When FeO2 in C2/m, no. 12 is calculated with r2SCAN (remark: the magnetic order is undecided), the largest atomic moment is 2.89 μB and the magnetisation is 0.00 T.
We ran r²SCAN+rVV10 on CrTe (001) in P4/nmm, no. 129 and found that its surface energy is 0.19 J/m2.
We ran r²SCAN+rVV10 on LaSe2F in Imma, no. 74 and found that its formation energy is -2.30 eV/atom.
When HfV6Rh in P4mm, no. 99 is calculated with r2SCAN, the formation energy is -0.19 eV/atom.
We ran r²SCAN+rVV10 on Y3SbO7 in Amm2, no. 38 and found that its density is 5.71 g/cm³ and its cohesive energy is 6.51 eV/atom.
When RbBF4 in Pnma is calculated with HSE06, the calculated least direct gap is 10.36 eV.
We ran r2SCAN on NaZnAl2N3 in P63/mmc, no. 194 and found that its magnetic moment is 0.00 μB/atom.
When Ta4B3 in Cm is calculated with r2SCAN, the calculated band gap is 0.00 eV.
When Ni2CrOsO6 in R-3, no. 148 is calculated with r²SCAN+U, the bulk modulus is 203 GPa.
When MoTe in P63/m is calculated with r²SCAN+rVV10, the formation energy is -0.25 eV/atom.
When In5As4P in P-4m2, no. 115 is calculated with r²SCAN+rVV10, the calculated band gap is 0.21 eV.
When V2SiO4 in Fd-3m, no. 227 is calculated with r2SCAN, the bulk modulus is 207 GPa.
When TiF4 in P-421m, no. 113 is calculated with r²SCAN+U+rVV10, the magnetic moment is 0.00 μB/atom.
We ran r2SCAN on Sr9LaNi5O20 in Imm2, no. 44 (remark: the magnetic order is undecided) and found that its largest atomic moment is 0.54 μB, its magnetisation is 0.05 T, its size of the spin polarisation at Fermi level is 13 % and its lead of parallel spins over the best other order is 0.0 meV per magnetic atom.
We ran r2SCAN on Cr3BO6 in Pnma, no. 62 (remark: the magnetic order is undecided) and found that its largest atomic moment is 2.31 μB, its magnetisation is 0.00 T and its lead of parallel spins over the best other order is -36 meV per magnetic atom.
When Ru2InSb5 in Pmn21, no. 31 is calculated with r²SCAN+rVV10 (remark: the magnetic order is undecided), the magnetic moment is 0.09 μB/atom.
We ran r2SCAN on Gd2RuO5 in Pnma, no. 62 (remark: the magnetic order is undecided) and found that its magnetic moment is 0.00 μB/atom.
We ran evGW0 on MgAl2Te4 in I-4, no. 82 and found that its calculated band gap is 3.66 eV.
When Th5CdAs2Se2 in R-3m, no. 166 is calculated with r²SCAN+rVV10, the volume is 27.5 Å³/atom.
When hematite (Fe2O3) (transition: Néel) is calculated with HSE06 fit to orders, the mean-field Néel temperature by the fit to orders in HSE06 is 986 K, the Curie-Weiss temperature by the fit to orders in HSE06 is -930 K, the magnon bandwidth by the fit to orders in HSE06 is 108 meV and the magnon speed by the fit to orders in HSE06 is 31.7 km/s. In the lab, it shows a Curie-Weiss temperature of -2940 K (hematite).
When La2NiCoO6 in R-3 is calculated with r2SCAN, the volume is 11.3 Å³/atom.
When Mn2VSbTe2 in Cmcm, no. 63 is calculated with r²SCAN+rVV10, the lead of parallel spins with both orders on one structure is -93.3 meV per magnetic atom, the change of the lead of parallel spins for each 1% more volume is 3.23 meV per magnetic atom and the size of the moments with parallel spins over that in the opposed order is 1.02.
We ran r²SCAN+U on LiMoO2 in R-3m, no. 166 and found that its volume is 10.2 Å³/atom.
We ran a learned potential, on a structure that the potential relaxed and DFT didn't on La3ScAs4 in P2/m, no. 10 and found that its volume by a learned potential, on a structure that it relaxed and DFT didn't is 28.48 Å³ per atom, its formation energy by a learned potential, on a structure that it relaxed and DFT didn't is -1.518 eV per atom and its energy above rivals by a learned potential, on a structure that it relaxed and DFT didn't is 183 meV per atom.
We ran r²SCAN+rVV10 on MnCuZnP2 in C2/m, no. 12 and found that its calculated band gap is 0.00 eV.
When LuMnBO5 in P21/c, no. 14 is calculated with r²SCAN+U, the largest atomic moment is 2.55 μB, the magnetisation is 0.00 T and the lead of parallel spins over the best other order is -5.2 meV per magnetic atom.
When TaMo4C in P4/nmm, no. 129 is calculated with r2SCAN, the formation energy is -0.23 eV/atom.
When SrV3NSe4 in Pmmn, no. 59 is calculated with r²SCAN+rVV10, the largest atomic moment is 1.55 μB, the magnetisation is 0.00 T and the lead of parallel spins over the best other order is -23 meV per magnetic atom.
We ran r2SCAN on SrCa2In2N4 in P21/m and found that its largest atomic moment is 0.24 μB, its magnetisation is 0.00 T, its size of the spin polarisation at Fermi level is 0.00 % and its lead of parallel spins over the best other order is -60 meV per magnetic atom.
When AlHTe in P3m1, no. 156 is calculated with r²SCAN+rVV10, the magnetic moment is 0.00 μB/atom.
We ran r2SCAN on Ag2HgZnF4 (301) in I-42m, no. 121 (remark: perhaps lowered by a distortion) and found that its surface energy is 0.05 J/m2.
We ran r²SCAN+rVV10 on CoTi2Te5 in Cmcm, no. 63 and found that its density is 6.06 g/cm³, its energy above competing phases is 64 meV/atom, its cohesive energy is 4.01 eV/atom and its states at Fermi level is 0.27 per eV per atom.